{"compound": "tetragonal CrO", "space_group": "P4_2/mmc, No. 131", "method": "r2SCAN+U", "remark": "not an altermagnet", "degree of spin polarisation of a current flowing in the best direction [%]": 0.00, "maximum altermagnetic splitting ΔE_max [eV]": 0.00, "avg. altermagnetic splitting ΔE_avg [eV]": 0.000}
{"compound": "orthorhombic Zn3Ge3N4", "space_group": "I2_12_12_1, No. 24", "method": "DFT-r2SCAN", "mean atomic volume [Å³ per atom]": 12.8}